Simulation summary

r²SCAN gives the Sc-Co compound Sc2Co7 (space group C2/m, #12) a ρλ product along the least favorable axis of 15.0 ×10⁻¹⁶ Ω m² and a degree of transport spin polarisation of 69 %.